formula	symmetry	case	functional	remark	result
monoclinic SbTeSe	C2/m	-	r²SCAN+D4	-	formation energy per atom -0.15 eV atom⁻¹
monoclinic Cs6SBr	C2/m	(131) surface plane	r²SCAN+rVV10	-	surface energy σ 0.15 J/m2
Sr2HfSe4	Pbam	temperature: 900, bands: hse06, carriers: electrons, doping: 19	perturbation theory (r²SCAN)	-	ion-clamped dielectric constant passed to AMSET 6.3
hexagonal Pb3Sn	P63/mmc	-	PBEsol with the coupling to phonons	-	Sommerfeld coefficient 11.41 mJ/(mol K²)
Al3BS6	Pc	-	r2SCAN	-	formation energy per atom -1.00 eV atom⁻¹
orthorhombic Pb2GaSbSe5	Pnma	-	r2SCAN	-	formation energy per atom -0.56 eV atom⁻¹
tetragonal yttrium oxytelluride	I4/mmm	(001) surface plane	r2SCAN	-	ionisation energy 6.16 eV
monoclinic neodymium tantalate	P2/c	-	r²SCAN+rVV10	4f moments left out	net magnetic moment μ 0.00 Bohr magnetons per atom
trigonal Mg19BeSe20	P3m1	gap: G0W0, wavelength: 589, thickness: 500	G₀W₀@r²SCAN	-	calculated G₀W₀ quasiparticle gap to which the spectrum is aligned 1.69 eV; calculated G₀W₀ gap 1.69 eV
trigonal NiSeS	P3m1	-	r²SCAN+rVV10	-	formation energy per atom -0.34 eV atom⁻¹
Cr2TiV2O10	Pm	-	r²SCAN+U	-	shear modulus of elasticity 69 GPa; elastic modulus (E) 174 GPa
Cs3Cu5O4	P21/c	-	Boltzmann equation in r²SCAN+U	-	relative contribution of phonon coherences to the lattice thermal conductivity at room temperature (BTE, r2SCAN+U) 34.47 %; r2SCAN+U Boltzmann-transport phonon thermal conductivity anisotropy factor (highest/lowest direction) at room temperature 1.29; minimum over directions of the lattice thermal conductivity κl at room temperature from Boltzmann transport using r2SCAN with a Hubbard U correction 0.48 W/m·K; average frequency-normalised phonon broadening at room temperature from r2SCAN+U Boltzmann transport calculations 3.41 %; average κ_lat (r2SCAN+U, 300 K) 0.55 W/m·K
monoclinic BiAsO3	P21/c	-	G₀W₀@r²SCAN (with r²SCAN's spin-orbit coupling added)	-	calculated min. direct gap (G0W0, incl. SOC) 4.51 eV; calculated offset of the smallest direct gap above the band gap in G0W0 with SOC 0.21 eV
monoclinic barium bismuthate	C2/m	(001) surface plane	r2SCAN	-	electron work function 3.04 eV
monoclinic ErBiO4	P2/c	(11-1) surface plane	r2SCAN	4f levels left out	ionisation energy 7.11 eV
monoclinic Hg2GaC	P21/c	-	r2SCAN	-	signed spin polarisation of the current (majority +, minority −) 0.00 %; lowest Drude plasma frequency in any crystal direction 0.51 eV; highest Drude plasma frequency along any direction 4.99 eV; resistivity–mean free path product 26.7 10⁻¹⁶ Ω m²; minimum ρλ over the transport axes 16.1 10⁻¹⁶ Ω m²; ρλ along the worst axis 678.0 10⁻¹⁶ Ω m²
orthorhombic Bi2SeS2	Pnma	-	AMSET without the carriers' screening of phonons (r²SCAN's bands fitted to HSE06's, with spin-orbit coupling)	-	μh (AMSET, 900 K) 2 cm²/(V s); p-type PF_max (AMSET, 900 K) 4.9 μW/(cm K²); S (AMSET, p = 10¹⁹ cm⁻³, T = 900 K) 522 uV/K; dimensionless figure of merit at 900 K, optimized over hole concentration, for an assumed phonon thermal conductivity 0.36; AMSET hole mobility along the second-best axis at 900 K 2 cm²/(V s); Fröhlich scattering rate for holes in the pristine material at 900 K 545.8 per ps
monoclinic palladium diarsenide	C2/c	temperature: 300	r2SCAN	-	r2SCAN Boltzmann-transport lattice thermal conductivity κl along the best-conducting direction at room temperature 28.52 W/m·K; average LTC at room temperature excluding isotope scattering, from r2SCAN Boltzmann transport calculations 22.05 W/m·K; four-phonon scattering fraction for heat-carrying modes at room temperature from the Boltzmann transport equation with r2SCAN 11.0 %; mean free path above which phonons carry half of the heat at room temperature (Boltzmann transport, r²SCAN) 134.5 nm; lattice thermal conductivity along the a axis at room temperature from the Boltzmann transport equation with r2SCAN 15.93 W/m·K; κ_lat,b (300 K, BTE, r2SCAN) 24.98 W/m·K
HfSeS2	P21/m	carriers: electrons	HSE06	-	HSE06 electron effective mass along the lightest direction 0.14 m_e; HSE06 electron effective mass along the heaviest direction 3.93 m_e; assured electron DOS mass mde calculated with the HSE06 hybrid functional 0.89 m_e; n-type Fermi surface complexity factor Nv*K* from HSE06 4.4; assured electron complexity factor (HSE06) 4.3; minimum vertical separation between the two lowest conduction bands near the CBM (HSE06) 0.21 eV
cubic La6In2B	Fm-3m	-	r2SCAN	-	crystal density 6.31 g/cm3; ΔE vs. competing phases 52 meV atom⁻¹; cohesive energy 4.22 eV atom⁻¹; density of states at the Fermi level 0.83 per eV per atom
tetragonal YTh2Sn2S3	I4/mmm	gap: HSE06	an index that was given by hand	with an index that was given by hand	mask-induced best-focus difference between two pitches 5.8 nm; thickness for OD 3 at 193 nm 56 nm; dense-line contrast of the mask 96.7 %; film refractive index at 193 nm 1.95; Im(ñ) of the film at 193 nm 1.90
tetragonal Zn2AuInTe4	I-4	-	HSE06	-	calculated band gap 0.96 eV
Ti(SeO3)2	Pa-3	-	HSE06	-	calculated band gap 4.33 eV
orthorhombic calcium gallate	Pna21	-	HSE06	-	calculated band gap 4.84 eV